Q: What does r2SCAN give for the (10-10) surface of Zn in P63/mmc (15.8 Å slab, relaxed in the 1×1 cell, cut between atomic planes 1.51 Å apart, for the outermost Zn atom) (remark: may depend on the slab's thickness)?
A: The outward displacement from the bulk site is -0.23 Å, the lateral displacement from the bulk site is 0.41 Å, the Bader charge is 0.02 e and the shortest Zn-Zn distance is 2.608 Å.